At the ωB97X-D3(BJ) level, gaseous TeCl(OSiMe3)⁻ (doublet, anion of: chloro(trimethylsiloxo)tellurium) shows a Hirshfeld partial charge on tellurium of 0.03 e, a Hirshfeld partial charge on chlorine of -0.54 e, a Hirshfeld charge on the trimethylsiloxo ligand of -0.49 e, a Hirshfeld spin density on Te of 0.85, a Hirshfeld spin density on Cl of 0.06 and an OSiMe3 Hirshfeld spin population of 0.10.
According to PBEsol ΔSCF on r2SCAN+rVV10 geometries, an F atom (bonded to Ge of the surface) of reacted NF3 (split into F2N (on Ge) and F (on Ge)) on Ge(100)-(2×1) with every dimer capped by one OH and one H, the OH groups aligned on one side of the row (coverage = 0.78/nm2) (remark: other products may be lower) has a BE(F 1s) relative to E_vac of the surface prior to adsorption (single-line experimental calibration) of 689.02 eV.
According to LAK on r2SCAN geometries, a Zn atom (neighbours O at 1.93, 1.96 and 1.96 Å; H at 1.84 Å; nearest metal In at 3.09 Å; 1.84 Å from the defect) at an O vacancy holding one H (charge +1; as H on metal; the missing O was bonded to 1 In and 3 Zn; nearest metals In at 1.8 Å, Zn at 2.1 Å, Zn at 2.2 Å, Zn at 2.2 Å and In at 3.3 Å) in a-InZnO (In:Zn = 1:3) (remark: such values missed their lab check; a learned potential made the glass) has a zinc-67 quadrupolar coupling C_Q of 25.5 MHz and a quadrupole asymmetry parameter η of 0.35.
At the RPBE level, diffusion of the pair of substitutional P and a vacancy on Ti sites along the (113) twin boundary in C54 TiSi2 (with a the shortest axis and c the longest) (remark: not checked against measurements; a path might leave an antisite behind; may depend on the cell's width; a lower path may exist) shows an in-plane migration barrier perpendicular to [1-10] of 4.32 eV.
At the DFT-r2SCAN level, the C-N interstitial pair in Rh (rhodium) in Fm-3m (108-atom host supercell) (remark: not checked against measurements) shows an Eb of the most stable configuration found (Eb > 0 for attraction) of -0.026 eV.
At the DFT-PBEsol level, vacancy-compensated In-doped Pca2₁ HfO2, In on 6.25% of cation sites and vacancies on 1.56% of O sites ((111) thin film, in-plane biaxial strain 0%, one Hf30In2O63 quasirandom supercell, homogeneous ferroelectric switching along the polar/spacer layer-exchange path) (remark: the same calculation in r2SCAN+rVV10 missed its lab check; another path to the same state is lower; real films switch at far lower fields) shows an Ec,int from the path's maximum slope, forward direction of 15.3 MV/cm and a homogeneous-switching coercive field from the path's steepest slope, backward of 14.0 MV/cm.
According to HSE06 ΔSCF on r2SCAN geometries, an In atom (with a share of the trapped electrons; neighbours O at 2.08, 2.16 and 2.19 Å; H at 2.24 Å; nearest metal Zn at 2.56 Å; 1.97 Å from the defect) at an O vacancy with one H 3.7 Å away (charge -1; as H on metal; the missing O was bonded to 2 In and 2 Zn; the metals nearest to the vacant site are Zn at 1.8 Å, In at 2.0 Å, Zn at 2.3 Å, In at 2.7 Å and In at 3.4 Å) in amorphous In-Ga-Zn oxide (In:Ga:Zn = 5:1:6) (remark: not checked against measurements; a learned potential made the glass; it may ionize in a larger cell; metals trap two of the electrons, and in HSE06 such forms are almost never as stable as charge +1; without the cell's charged background, about 0.2 eV higher per unit of positive charge) has a XPS chemical shift ΔEb of the In 3d level relative to its mean in the defect-free film of -0.81 eV.
According to DFT-PBEsol, oxygen atoms inserted at random interstitial positions in Co2Si (dicobalt silicide) in Pnma (concentration of 12.0 per 100 lattice sites, magnetic moments initialized parallel) (remark: any ferromagnetism of this host is weak, and may not be real) has a N(EF) of 0.76 states/(eV atom).
At the DFT-r2SCAN level, an O atom (bonded to 2 In and 2 Zn; 2.92 Å from the defect) at an O vacancy holding one H (charge -1; as H on metal; the missing O was bonded to 3 In; nearest metals In at 1.9 Å, In at 2.2 Å, In at 2.2 Å, Zn at 3.5 Å and Zn at 3.5 Å) in amorphous phase of In-Ga-Zn-O with 3:1:2 cation stoichiometry (remark: such values missed their lab check; a learned potential made the glass; it may ionize in a larger cell; metals trap two of the electrons, and in HSE06 such forms are almost never as stable as charge +1; includes a lasting rearrangement of the glass; the sign means little, as η is near 1) shows a ¹⁷O quadrupolar coupling constant C_Q of 2.33 MHz and a quadrupole asymmetry parameter η of 0.91.
According to r2SCAN+rVV10, the reaction Ge-O + CH3OH → Ge-OCH3 + H-O of one molecule with one Ge-O bond in amorphous phase of GeO2 (single 1.75 Å bond picked for low TS energy, attacked Ge 4-fold coordinated by O, leaving O 2-fold coordinated by Ge, bond angle at that O 113°) (remark: a learned potential made the glass) has a ZPE correction to the energy of the reactant complex (relative to the isolated molecule and pristine glass) of 0.07 eV.
At the DFT-r2SCAN level, near-interfacial H_i defect in an a-Y2O3/a-SiO2 stack (5.6 Å inward from interface 2 in amorphous Y2O3, bonded to 1 O + 1 Y at q = +1 and to 4 Y at q = -2) (remark: one site in one model; its depth differs with its charge; the same calculation in HSE06 missed its lab check) shows an Et − Ev (+1/-1), a-Y2O3 of 2.05 eV.
According to DFT-r2SCAN, vacancy-assisted Mg migration in Nb2N (diniobium nitride) in P-31m (Nb-site substitutional–vacancy pair, vacancy also on the Nb site) (remark: not checked against measurements; activation energies built on it missed their lab check) has a migration barrier within the (001) plane of 3.26 eV, an upper bound on the 3D migration barrier of 3.74 eV and an E_saddle,max (solute hops) − E_min (solute–vacancy pair) of 1.54 eV.
According to DFT-HSE06, interstitial Cl in antimonselite (antimony selenide) (remark: a lower state may be missing; the guest may have taken a host atom's site; this method missed its lab check) has a (+/3+) transition level above the valence band of 0.38 eV, a (+/3+) transition level below the conduction band of 1.06 eV, a (-/+) transition level above the valence band of 0.76 eV and a (-/+) transition level below the conduction band of 0.68 eV.
According to PBEsol on r2SCAN geometries, vacancy-assisted Pt migration in AlTi2C in P6_3/mmc (Al-site substitutional–vacancy pair, vacancy also on the Al site) (remark: the same calculation in r2SCAN missed its lab check) has a Q at fixed vacancy concentration of 0.70 eV.
According to RPBE on r2SCAN+rVV10 geometries, a short-circuited TaC(111)/ZnO(0001)/TaC(111) capacitor with a wurtzite film and Ta-terminated electrodes (monodomain film 8 cation layers thick, rock-salt-type TaC strained into registry with it) (remark: not checked against measurements; an interface reacted; sensitive to the k-mesh; carriers spilled into the film in r2SCAN+rVV10, so barriers and fields reflect a pinned band edge, not the interface) has an electric field across the film thickness (negative when opposing the polarisation) of 4.8 MV/cm.
According to DD-r2SCAN, substitutional Re on the Ti site in tetragonal strontium titanate (overall spin moment 2 μB when the defect charge is +1, 3 μB when it is 0) (remark: depends on the cell's size; may include a distortion of the host itself) has a (0/+) donor level above the valence band of 2.60 eV and a (0/+) donor level below the conduction band of 1.15 eV.